Calculated properties

Formula  Space group  System  Functional  Remark  Result
MgSiO3 (amorphous)  -  one He atom, at one cell's bottleneck, in a ring of 3 Mg, 1 Si and 4 O atoms, centred 2.02 Å from the nearest atom of the undisturbed glass, closest contact He to O 2.15 Å  r2SCAN+rVV10  a learned potential made the glass  jump length across the barrier 3.9 Å; maximum host-atom displacement between the endpoints of the migration step 0.3 Å; saddle-point energy of that single hop relative to its higher-energy endpoint (lower-precision settings) 0.07 eV; diffusion barrier of that individual hop from its more stable site, with coarser settings 0.74 eV
free-standing (001) slab of polar orthorhombic (Pca21) HfO2 with 6 cation layers  -  polar axis along c, 1×2 cell of 52 Å² with 2 La on Hf sites in the middle layers, 1 O vacancy, and 2 each of OH⁻ added on the positive face and H⁺ on the negative face  LDA on r2SCAN+rVV10 geometries  not checked against measurements; the doped film is only metastable; includes a rearrangement of a face  energy to incorporate lanthanum from hexagonal La2O3 while expelling monoclinic HfO2 0.017 eV per La
bilayer of H-MoSTe (S-Mo-Te from the bottom) on H-MoSTe (Te-Mo-S from the bottom) in AbA BcB stacking  -  atomic planes listed from the bottom, A/B/C for anions and a/b/c for cations  rev-vdW-DF2  not checked against measurements  electrostatic potential step Δφ across the slab (vacuum above minus below) -90.7 mV; interlayer shear mode frequency in the rigid-layer approximation 18.5 cm^-1; interlayer breathing frequency ω_LB in the rigid-layer model 31.9 cm^-1; energy spacing between the highest and second-highest valence bands at K 90 meV; difference in mean electrostatic potential at the atomic sites (upper layer minus lower) -89.2 mV
bixbyite In2O3  Ia-3  magnesium substitutional on indium, 24d Wyckoff site with 6 oxygen neighbors, average site–O distance 2.19 Å  hybrid DFT (HSE06)  a further charge may be stable; not checked against measurements  lowest stable defect charge state -1 e